formula	case	theory	remark	result
Al2O3/Al0.25Ga0.75N(0001) interface with a nearby aluminum vacancy	0.8 Å into the Al0.25Ga0.75N from interface 1, the Ga face, (0001), of Al0.25Ga0.75N against Al2O3, at a site bonded to 3 N + 1 O	TASK	one site in one model; the defect moves or rebonds away from this site; includes a wider rearrangement of the stack; not converged with the cell's size; the same calculation in HSE06 missed its lab check	thermodynamic charge transition level ε(+3/+2) referenced to the Al0.25Ga0.75N valence band maximum 1.10 eV
interstitial O near the interface of SiO2 on the polar faces of Al0.25Ga0.75N	0.3 Å into the amorphous SiO2 from interface 2, the N face, (000-1), of Al0.25Ga0.75N against SiO2, bonded to 1 Ga + 1 O + 1 Si at charge +2, bonded to 1 Ga + 1 Si at charge -2	r²SCAN	one site in one model; a metastable level in HSE06; not converged with the cell's size; an unsure charge correction; its depth differs with its charge; the same calculation in HSE06 missed its lab check	thermodynamic charge transition level ε(-1/-2) referenced to the Al0.25Ga0.75N valence band maximum 0.41 eV
N vacancy near the interface of Si3N4 on the polar faces of Al0.25Ga0.75N	5.0 Å into the amorphous Si3N4 from interface 1, the metal face, (0001), of Al0.25Ga0.75N against Si3N4, at a site bonded to 3 Si	HISS	one site in one model; includes a wider rearrangement of the stack; the same calculation in HSE06 missed its lab check	thermodynamic charge transition level ε(+1/0) referenced to the Al0.25Ga0.75N valence band maximum 3.03 eV; thermodynamic charge transition level ε(0/-1) referenced to the Al0.25Ga0.75N valence band maximum 3.72 eV